Computed values

ordered Ge1.5Si1.5N4 (space group #5), uniaxial strain ∥ [001]: +2.4%, transverse dimensions constant | GGA-PBEsol | low-frequency dielectric constant 10.7
AlBN2 (space group #8), (100) in-plane biaxial strain of -1.6% | GGA-PBEsol | low-frequency dielectric constant 9.3
C (space group Fd-3m), +1% biaxial strain in the (111) plane | GGA-PBEsol | low-frequency dielectric constant 5.9 [expt.: unstrained C (diamond, Fd-3m): static permittivity 5.5 (298 K)]
ordered Ge0.5Si0.5O2 (space group #65), +0.75% [100] uniaxial strain | GGA-PBEsol | low-frequency dielectric constant 12.4
w-BN (space group P63mc), at 8 GPa | GGA-PBE | low-frequency dielectric constant 6.7 [expt.: BN (phase not stated) at ambient pressure: static permittivity 4 (ceramic, at 1 MHz)]
ordered Al0.5Ga0.5N (space group #156) | r²SCAN | low-frequency dielectric constant 8.9
ScGaAlN3 (space group #156) | GGA-PBEsol | low-frequency dielectric constant 38.2
Ba3BPO3 (space group #194), +2% equibiaxial strain in (0001), other strain components zero | GGA-PBEsol | low-frequency dielectric constant 18.4